{"formula": "Pd9 Ta1 Ti6", "sg": "P4/mmm, No. 123", "case": "(001)-oriented surface", "xc": "RPBE", "RPBE-calculated hydrogen adsorption energy ΔE_H* [eV]": -0.16}
{"formula": "Cu2 Ni1 Sn3", "sg": "P63/mmc, No. 194", "case": "(21-30)-oriented surface, slab: large", "xc": "RPBE", "RPBE-calculated hydrogen adsorption energy ΔE_H* [eV]": -0.16, "RPBE-calculated sulfur adsorption energy ΔE_S* [eV]": -0.83, "difference in energy of adsorption (H minus S) at the GGA-RPBE level [eV]": 0.67}